At the DFT (PBEsol) level, Ag6AsPSe8 [Pm] (remark: doubtful: the gap is so narrow that the bands may be crossed or inverted) shows a calculated bandgap energy of 0.0 eV.

At the PET-OMat-S (machine-learned potential) level, monoclinic Cd₂Pb₈Te₃SSe₆ [Pm, No. 6] shows an E_f of -0.5 eV per atom.

At the PET-OMat-S (machine-learned potential) level, a neutral Zr-site vacancy in hexagonal Pd₂ZrSb [P6₃/mmc, No. 194] (supercell size: 32 atoms, reference: pure elements) shows an energy of formation of 2.6 eV.

At the r2SCAN meta-GGA level, a substitutional Ag dopant in hcp ruthenium metal [P6₃/mmc, No. 194] (2.78% Ag doping) shows a lattice parameter a of 2.706 Å, a unit-cell edge length c of 4.280 Å, a doped-site bond distance d_avg, averaged over the 12 nearest neighbours of 2.729 Å and a change in average atomic volume of 0.613 %.

According to DFT (PBEsol), hexagonal Ir₃Ti₄ [P6₃/m, No. 176] has a D(E) averaged from about 0.4 eV below to about 0.4 eV above EF of 0.688 states/eV per atom.

At the AM05 level, a neutral Li interstitial in In8P5Sb3 [Cm] (32-atom cell, from the pure elements) (remark: doubtful: it includes the strain energy of another functional's geometry) shows an energy of formation of -0.3 eV.

At the r2SCANh level, neutral Ba on the Zn site in rhombohedral Cr₂ZnBaO₈ [R3̄, No. 148] (supercell of 48 atoms) shows a calculated maximum gap around the Fermi energy of 3.842 eV and a calculated E_gap (HOMO-LUMO) of 3.842 eV.

At the HISS+SOC level, a sheet of Sn4GeS5Se5 [Cm] (2 layers) shows a calculated smallest valence-to-conduction band gap at the same k-point of 1.332 eV.

According to SevenNet-0 (machine-learned potential), tetragonal MnAg₂SiS₄ [I4̄2m, No. 121] has an atomic volume of 22 Å³/atom.

At the r2SCAN meta-GGA level, Cu substituting for In in wurtzite InP [P63mc] (1 in 24) shows a lattice parameter a of 4.145 Å, a unit-cell edge length c of 6.812 Å, a doped-site bond distance d_avg, averaged over the 4 nearest neighbours of 2.310 Å and a change in average atomic volume of -1.579 %.

At the r2SCAN meta-GGA level, a neutral N-site vacancy (next to 1 In and 5 Sc) in rhombohedral InSc₆N₇ [R3̄, No. 148] (supercell of 28 atoms) shows a mean outward NN displacement Δr around the defect of 0.059 Å and a maximum atomic displacement in the host lattice of 0.211 Å.

At the DFT (PBEsol) level, Ru on the Ta site in C15 Co₂Ta (1 out of 8) shows a D(E) averaged from about 0.4 eV below to about 0.4 eV above EF of 1.407 states/eV per atom, a spin polarisation of the electronic states near the Fermi level of -10.67 %, a total spin moment per cell of 4.632 μ_B and a largest atomic spin magnetic moment of 0.315 μ_B.

At the HSE06 hybrid DFT level, a 2D sheet of rhombohedral Bi₂CaO₄ [R3̄m, No. 166] (2-layer-thick film) shows a calculated bandgap energy of 3.2 eV.

According to DFT (PBEsol), monoclinic Pd₁₂RhCo₂ [C2/m, No. 12] (remark: doubtful: it relaxed to a cell whose proportions differ from the given one's by over 8%) has a D(E) averaged from about 0.4 eV below to about 0.4 eV above EF of 1.396 states/eV per atom, a spin polarisation of the electronic states near the Fermi level of -20.76 %, a largest atomic spin magnetic moment of 2.115 μ_B and an alloy formation enthalpy from the R3̄m parent compounds RhPd₄ and CoPd₄ of 1.470 meV/atom.

According to DFT (PBEsol), orthorhombic RbCsTe₃ [Cmc2₁, No. 36] has a modulus of rigidity (Hill average) of 9.15 GPa, a Young's modulus (Voigt–Reuss–Hill average) of 23.00 GPa, a Poisson's ratio (Voigt–Reuss–Hill average) of 0.257, an aggregate compressional wave velocity VP of 2.393 km/s and a polycrystalline transverse sound velocity of 1.368 km/s.

At the WC level, the (100) surface of Mg2Cd2HgTe5 [Imm2] (4.6 Å film) shows a VBM depth below vacuum of 5.6 eV.